Calculated properties

HgSnN2 in I-42d | PBEsol+SOC | elastic constant C44 58.10 GPa | Poisson's ratio (Hill average) 0.356 | longitudinal speed of sound in a polycrystal 4.468 km/s | transverse speed of sound in a polycrystal 2.110 km/s | elastic Debye temperature 281.4 K
Ca4Po3S in Pm-3m | PBEsol | elastic constant C44 18.24 GPa | Poisson's ratio (Hill average) 0.242 | longitudinal speed of sound in a polycrystal 3.637 km/s | transverse speed of sound in a polycrystal 2.123 km/s | elastic Debye temperature 223.0 K
Mg3Mn2HgTe6 in P3m1 | MACE-MPA-0 (machine-learned potential) (remark: not the ground state) | elastic constant C44 10.36 GPa | Poisson's ratio (Hill average) 0.346 | longitudinal speed of sound in a polycrystal 3.414 km/s | transverse speed of sound in a polycrystal 1.657 km/s | elastic Debye temperature 170.0 K
NiAgCu3 in R3m | MACE-MPA-0 (machine-learned potential) | elastic constant C44 39.72 GPa | Poisson's ratio (Hill average) 0.338 | longitudinal speed of sound in a polycrystal 4.568 km/s | transverse speed of sound in a polycrystal 2.259 km/s | elastic Debye temperature 319.9 K
PtPdSn4 in P4/mmm | PET-OMAD-S (machine-learned potential) | elastic constant C44 8.62 GPa | Poisson's ratio (Hill average) 0.433 | longitudinal speed of sound in a polycrystal 3.364 km/s | transverse speed of sound in a polycrystal 1.157 km/s | elastic Debye temperature 139.1 K
Ba2Li3Ge in R-3m | PET-MAD-S 1.6 (machine-learned potential) (remark: doubtful: it relaxed to a cell whose proportions differ from the given one's by over 8%) | elastic constant C44 7.76 GPa | Poisson's ratio (Hill average) 0.273 | longitudinal speed of sound in a polycrystal 2.990 km/s | transverse speed of sound in a polycrystal 1.672 km/s | elastic Debye temperature 180.3 K
Nb3IrNi2 in P4/mmm | PET-OMat-S (machine-learned potential) | elastic constant C44 98.55 GPa | Poisson's ratio (Hill average) 0.358 | longitudinal speed of sound in a polycrystal 5.110 km/s | transverse speed of sound in a polycrystal 2.401 km/s | elastic Debye temperature 325.9 K
Sc3ZnGa2 in P4/mmm | PET-OMAD-S (machine-learned potential) | elastic constant C44 74.45 GPa | Poisson's ratio (Hill average) 0.272 | longitudinal speed of sound in a polycrystal 5.153 km/s | transverse speed of sound in a polycrystal 2.883 km/s | elastic Debye temperature 364.2 K
LaAu4In2 in I4/mmm | PET-MAD-S 1.6 (machine-learned potential) | elastic constant C44 13.87 GPa | Poisson's ratio (Hill average) 0.391 | longitudinal speed of sound in a polycrystal 3.022 km/s | transverse speed of sound in a polycrystal 1.279 km/s | elastic Debye temperature 155.7 K
Sr2Ag2MgO2Se2 in I4/mmm | MACE-MPA-0+D3(BJ) (machine-learned potential) | elastic constant C44 36.06 GPa | Poisson's ratio (Hill average) 0.250 | longitudinal speed of sound in a polycrystal 4.485 km/s | transverse speed of sound in a polycrystal 2.590 km/s | elastic Debye temperature 327.5 K
TiHf2B6 in P6/mmm | PET-OMat-S (machine-learned potential) | elastic constant C44 245.1 GPa | Poisson's ratio (Hill average) 0.134 | longitudinal speed of sound in a polycrystal 7.798 km/s | transverse speed of sound in a polycrystal 5.069 km/s | elastic Debye temperature 780.4 K
Ba2SrBr6 in P-62m | PET-MAD-S 1.6 (machine-learned potential) | elastic constant C44 17.22 GPa | Poisson's ratio (Hill average) 0.305 | longitudinal speed of sound in a polycrystal 3.260 km/s | transverse speed of sound in a polycrystal 1.728 km/s | elastic Debye temperature 180.0 K
MgCoB in P4/nmm | PET-OMat-S (machine-learned potential) | elastic constant C44 72.53 GPa | Poisson's ratio (Hill average) 0.207 | longitudinal speed of sound in a polycrystal 6.733 km/s | transverse speed of sound in a polycrystal 4.094 km/s | elastic Debye temperature 593.1 K
InGaAl2Sb4 in P-4m2 | PET-OMAD-S+D3(BJ) (machine-learned potential) | elastic constant C44 33.05 GPa | Poisson's ratio (Hill average) 0.296 | Vickers hardness (empirical estimate) 3.730 GPa | longitudinal speed of sound in a polycrystal 4.066 km/s | transverse speed of sound in a polycrystal 2.189 km/s | elastic Debye temperature 236.2 K
CuGePTe in R3m | SevenNet-0 (machine-learned potential) | elastic constant C44 7.66 GPa | Poisson's ratio (Hill average) 0.452
Lu2ZrN3 in P-3m1 | PET-OMAD-S (machine-learned potential) | elastic constant C44 162.1 GPa | Poisson's ratio (Hill average) 0.210 | longitudinal speed of sound in a polycrystal 6.230 km/s | transverse speed of sound in a polycrystal 3.776 km/s | elastic Debye temperature 538.0 K
NbMo2RuN4 in P3m1 | PET-MAD-S 1.6 (machine-learned potential) | elastic constant C44 176.6 GPa | Poisson's ratio (Hill average) 0.290 | longitudinal speed of sound in a polycrystal 7.079 km/s | transverse speed of sound in a polycrystal 3.847 km/s | elastic Debye temperature 590.1 K
In3GaAlSb5 in R3m | PET-OMAD-S (machine-learned potential) | elastic constant C44 20.91 GPa | Poisson's ratio (Hill average) 0.281 | Vickers hardness (empirical estimate) 3.580 GPa | longitudinal speed of sound in a polycrystal 3.796 km/s | transverse speed of sound in a polycrystal 2.094 km/s | elastic Debye temperature 218.3 K
MgBePH in P3m1 | MACE-MPA-0 (machine-learned potential) | elastic constant C44 20.77 GPa | Poisson's ratio (Hill average) 0.289 | longitudinal speed of sound in a polycrystal 6.741 km/s | transverse speed of sound in a polycrystal 3.674 km/s | elastic Debye temperature 529.8 K
TiIr2In in P4/mmm | PET-OMat-S (machine-learned potential) | elastic constant C44 82.22 GPa | Poisson's ratio (Hill average) 0.324 | longitudinal speed of sound in a polycrystal 4.620 km/s | transverse speed of sound in a polycrystal 2.357 km/s | elastic Debye temperature 311.1 K
ScCu4ZnAl2 in P4/mmm | MACE-MPA-0 (machine-learned potential) | elastic constant C44 67.43 GPa | Poisson's ratio (Hill average) 0.323 | longitudinal speed of sound in a polycrystal 5.130 km/s | transverse speed of sound in a polycrystal 2.625 km/s | elastic Debye temperature 361.6 K
Sr7CaN4 in R3m | PET-MAD-S 1.6 (machine-learned potential) | elastic constant C44 2.94 GPa | Poisson's ratio (Hill average) 0.324
Hf2TiRh in P4/mmm | PET-OMat-S (machine-learned potential) | elastic constant C44 66.19 GPa | Poisson's ratio (Hill average) 0.341 | longitudinal speed of sound in a polycrystal 4.127 km/s | transverse speed of sound in a polycrystal 2.030 km/s | elastic Debye temperature 256.7 K
Ti4IrAu in P4/mmm | PBEsol | elastic constant C44 107.2 GPa | Poisson's ratio (Hill average) 0.310 | longitudinal speed of sound in a polycrystal 5.106 km/s | transverse speed of sound in a polycrystal 2.681 km/s | elastic Debye temperature 355.9 K